{"formula": "Hf3ZrO8", "sg": "P-4m2", "xc": "r2SCAN", "remark": "doubtful", "orientationally averaged effective hole mass (harmonic average) [m₀]": 1.237}
{"formula": "Li4GeO4", "sg": "P-1", "case": "-1% biaxial strain in the (001) plane", "xc": "PBEsol", "strain energy per atom [meV atom⁻¹]": 1.220, "average in-plane stress (tensile positive) [GPa]": -1.594}
{"formula": "Ge2SSe", "case": "nanosheet", "xc": "PBE", "electron affinity (EA) [eV]": 3.4}
{"formula": "orthorhombic Al3GaAs4", "sg": "Amm2, No. 38", "xc": "PBEsol", "unit-cell edge length a [Å]": 4.014, "b lattice parameter [Å]": 8.022, "c lattice constant [Å]": 11.33, "crystallographic density Dx [g/cm3]": 4.100, "⟨dNN⟩ [Å]": 2.455, "distance from gallium to the closest atom in its first coordination shell [Å]": 2.457}